{"compound": "TaNbInC", "space_group": "P-3m1", "method": "SCAN", "D(E) averaged from about 0.2 eV below to about 0.2 eV above EF [states/eV per atom]": 0.413}
{"compound": "B35 iron germanide", "system": "-1.5% biaxial strain parallel to (10-10)", "experiment": "unstrained FeGe (hexagonal, P6/mmm): ordered moment 1.67 μB (for Fe, 4.2 K)", "method": "HISS", "D(E) averaged from about 0.2 eV below to about 0.2 eV above EF [states/eV per atom]": 0.243, "DOS spin polarization near EF [%]": 4.55, "largest local spin magnetic moment μ_spin [Bohr magnetons]": 2.924}
{"compound": "intermetallic AgCu2Sn", "space_group": "P4mm", "method": "HSE06", "D(E) averaged from about 0.2 eV below to about 0.2 eV above EF [states/eV per atom]": 0.202, "⟨vF⟩ [10⁵ m/s]": 11.84, "Voigt–Reuss–Hill shear modulus [GPa]": 23.33, "modulus of elasticity (Hill average) [GPa]": 64.13, "single-crystal elastic constant C11 [GPa]": 118.1, "single-crystal elastic constant C12 [GPa]": 75.87}
{"compound": "intermetallic TiCu2Al", "space_group": "P63/mmc", "method": "r²SCAN+D3(BJ)-ATM", "D(E) averaged from about 0.2 eV below to about 0.2 eV above EF [states/eV per atom]": 0.396}
{"compound": "Al2B3As3Sb2", "space_group": "Imm2", "system": "at 4 GPa", "method": "r²SCAN", "D(E) averaged from about 0.2 eV below to about 0.2 eV above EF [states/eV per atom]": 0.062}
{"compound": "zirconium aluminum nitride (Zr2AlN)", "space_group": "R3m", "system": "same cell size and shape as Zr2GaN", "method": "PBEsol", "D(E) averaged from about 0.2 eV below to about 0.2 eV above EF [states/eV per atom]": 0.403, "⟨vF⟩ [10⁵ m/s]": 4.445, "direction-averaged Drude plasma frequency [eV]": 3.861, "basal-plane Drude plasma energy ħω_p [eV]": 4.242, "bare c-axis plasma frequency ωp,c [eV]": 2.956, "ρ0λ averaged over transport directions [10⁻¹⁶ Ω m²]": 16.47}
{"compound": "intermetallic TaRu2Co", "space_group": "P4/mmm", "method": "MS2", "D(E) averaged from about 0.2 eV below to about 0.2 eV above EF [states/eV per atom]": 0.989, "⟨vF⟩ [10⁵ m/s]": 4.150}
{"compound": "manganese silver fluoride (MnAgF6)", "space_group": "R-3", "method": "PBEsol", "D(E) averaged from about 0.2 eV below to about 0.2 eV above EF [states/eV per atom]": 0.664, "DOS spin polarization near EF [%]": 99.44}
{"compound": "PtTiGa", "space_group": "P63/mmc", "method": "TASK", "D(E) averaged from about 0.2 eV below to about 0.2 eV above EF [states/eV per atom]": 0.871}
{"compound": "silver cadmium vanadium telluride (Ag2CdVTe4)", "space_group": "I-42m", "system": "uniaxially strained by -0.5% along [001]", "method": "PBEsol", "D(E) averaged from about 0.2 eV below to about 0.2 eV above EF [states/eV per atom]": 0.380, "DOS spin polarization near EF [%]": 98.67, "largest local spin magnetic moment μ_spin [Bohr magnetons]": 1.204, "strain energy [meV atom⁻¹]": 0.018, "σ_uniaxial (tensile > 0) [GPa]": -0.087}
{"compound": "intermetallic La3Al", "space_group": "Pm-3m", "method": "LDA", "D(E) averaged from about 0.2 eV below to about 0.2 eV above EF [states/eV per atom]": 1.193}
{"compound": "VTa2Si2Ge", "space_group": "Cmmm", "method": "HSE06", "D(E) averaged from about 0.2 eV below to about 0.2 eV above EF [states/eV per atom]": 0.385}
{"compound": "Sc3Cu2Zn", "space_group": "P4/mmm", "system": "-0.5% uniaxial strain along [110]", "method": "r²SCAN", "D(E) averaged from about 0.2 eV below to about 0.2 eV above EF [states/eV per atom]": 0.628, "strain energy [meV atom⁻¹]": 0.092, "σ_uniaxial (tensile > 0) [GPa]": -0.618}
{"compound": "yttrium ruthenium phosphide (YRu2P2)", "space_group": "I4/mmm", "system": "same cell size and shape as ScRu2P2", "method": "HSE06", "D(E) averaged from about 0.2 eV below to about 0.2 eV above EF [states/eV per atom]": 0.281}
{"compound": "Hf3SSe4Te", "space_group": "P3m1", "system": "+0.5% uniaxial strain along [11-20]", "method": "vdW-DF3-opt1", "D(E) averaged from about 0.2 eV below to about 0.2 eV above EF [states/eV per atom]": 0.190}
{"compound": "NbRhCu4", "space_group": "F-43m", "system": "at 3 GPa", "method": "r²SCAN-L", "D(E) averaged from about 0.2 eV below to about 0.2 eV above EF [states/eV per atom]": 0.315}
{"compound": "Ti2W2C3", "space_group": "I4/mmm", "method": "MS-B86bl", "D(E) averaged from about 0.2 eV below to about 0.2 eV above EF [states/eV per atom]": 0.483}
{"compound": "intermetallic Ti3AuAl2", "space_group": "P4/mmm", "method": "LDA", "D(E) averaged from about 0.2 eV below to about 0.2 eV above EF [states/eV per atom]": 0.910}
{"compound": "intermetallic Ti3Ir2Pt", "space_group": "P4/mmm", "system": "+1.2% biaxial strain parallel to (001)", "method": "LDA", "D(E) averaged from about 0.2 eV below to about 0.2 eV above EF [states/eV per atom]": 1.057, "average in-plane stress (σxx + σyy)/2 (tensile > 0) [GPa]": 3.611}
{"compound": "niobium sulfide (Nb3S2)", "space_group": "I4/mmm", "method": "BEEF-vdW", "D(E) averaged from about 0.2 eV below to about 0.2 eV above EF [states/eV per atom]": 0.454}
{"compound": "intermetallic Ti3In", "space_group": "Pm-3m", "method": "vdW-DF", "D(E) averaged from about 0.2 eV below to about 0.2 eV above EF [states/eV per atom]": 1.100}
{"compound": "CaLaPdZn2", "space_group": "Imm2", "system": "+2.4% biaxial strain in the (100) plane, other dimensions held", "method": "r²SCAN+SOC", "D(E) averaged from about 0.2 eV below to about 0.2 eV above EF [states/eV per atom]": 0.673, "strain energy [meV atom⁻¹]": 9.684, "average in-plane stress (σxx + σyy)/2 (tensile > 0) [GPa]": 2.691}
{"compound": "scandium tantalum titanium phosphide (ScTaTi2P2)", "space_group": "I4mm", "method": "HSEsol", "D(E) averaged from about 0.2 eV below to about 0.2 eV above EF [states/eV per atom]": 0.283}
{"compound": "CaCo2Ge2", "space_group": "I4/mmm", "method": "HSE06", "D(E) averaged from about 0.2 eV below to about 0.2 eV above EF [states/eV per atom]": 0.215}
{"compound": "intermetallic BaMgAu", "space_group": "P-6m2", "method": "r²SCAN", "D(E) averaged from about 0.2 eV below to about 0.2 eV above EF [states/eV per atom]": 0.659, "⟨vF⟩ [10⁵ m/s]": 5.006, "direction-averaged Drude plasma frequency [eV]": 4.159, "basal-plane Drude plasma energy ħω_p [eV]": 4.505, "bare c-axis plasma frequency ωp,c [eV]": 3.362, "ρ0λ averaged over transport directions [10⁻¹⁶ Ω m²]": 18.63}
{"compound": "rutile iridium oxide", "system": "uniaxially strained by +2% along [110]", "method": "r²SCAN", "D(E) averaged from about 0.2 eV below to about 0.2 eV above EF [states/eV per atom]": 0.491, "direction-averaged Drude plasma frequency [eV]": 3.796, "ρ0λ averaged over transport directions [10⁻¹⁶ Ω m²]": 12.39, "strain energy [meV atom⁻¹]": 5.911, "σ_uniaxial (tensile > 0) [GPa]": 8.714}
{"compound": "GeSiCSn", "space_group": "P3m1", "system": "at 10 GPa", "method": "LDA", "D(E) averaged from about 0.2 eV below to about 0.2 eV above EF [states/eV per atom]": 0.051}
{"compound": "lanthanum gold zinc silicide (LaAuZn2Si)", "space_group": "Imm2", "method": "N12-SX", "D(E) averaged from about 0.2 eV below to about 0.2 eV above EF [states/eV per atom]": 0.277}
{"compound": "TiAg2In", "space_group": "Fm-3m", "method": "PBEsol", "D(E) averaged from about 0.2 eV below to about 0.2 eV above EF [states/eV per atom]": 0.582, "⟨vF⟩ [10⁵ m/s]": 3.823, "Voigt–Reuss–Hill shear modulus [GPa]": 26.56, "modulus of elasticity (Hill average) [GPa]": 74.19, "single-crystal elastic constant C11 [GPa]": 122.9, "single-crystal elastic constant C12 [GPa]": 118.3}
{"compound": "BaAgAl", "space_group": "P4/nmm", "system": "on the lattice of BaAgSn", "method": "PBEsol+D3(BJ)", "D(E) averaged from about 0.2 eV below to about 0.2 eV above EF [states/eV per atom]": 1.021}
{"compound": "intermetallic ZrSn2", "space_group": "Cmcm", "method": "SOGGA", "D(E) averaged from about 0.2 eV below to about 0.2 eV above EF [states/eV per atom]": 0.355}
{"compound": "Y2AgSn", "space_group": "Fm-3m", "method": "PBEsol", "D(E) averaged from about 0.2 eV below to about 0.2 eV above EF [states/eV per atom]": 0.971, "⟨vF⟩ [10⁵ m/s]": 2.314, "Voigt–Reuss–Hill shear modulus [GPa]": 26.84, "modulus of elasticity (Hill average) [GPa]": 71.85, "single-crystal elastic constant C11 [GPa]": 92.33, "single-crystal elastic constant C12 [GPa]": 64.94}